interstitial H near the interface of amorphous ZrO2 on amorphous Al2O3 (0.3 Å into the amorphous Al2O3 from interface 2, bonded to 1 O at charge +1, bonded to 2 Zr at charge -1) was studied in TASK (remark: one site in one model; a metastable level in HSE06; the H stays a proton, with its electrons on the stack's own atoms; the same calculation in HSE06 missed its lab check), where its Et − Ev (0/-1), a-ZrO2 equals 1.70 eV. The Tc_Si defect in beta-trisilicon tetranitride (charge +2, spin 1/2, about Cs symmetry, nucleus: Si with 4 N at 1.71 to 1.78 Å, 3.02 Å from the atom with the most spin, mean of 2 alike) was studied in PBEsol on HSE06 geometries (remark: the isotropic part lacks core polarization), where its isotropic part of the ²⁹Si hyperfine tensor equals -18.9 MHz and its A_dip(²⁹Si) (A∥ = A_iso + 2A_dip) equals -2.22 MHz.